PbMg2SiP4 (space group No. 82); rVV10; hole mass (harmonic mean over directions) 0.274 m_e; shear modulus (Hill average) 27.61 GPa; Young's modulus (Hill average) 71.55 GPa; elastic constant C11 85.45 GPa; elastic constant C12 44.79 GPa
Ti4NO (space group P2/m), on the lattice of Ti4CO; HSE06 hybrid DFT; lowest optical phonon at the zone centre (negative if imaginary) 168.4 cm⁻¹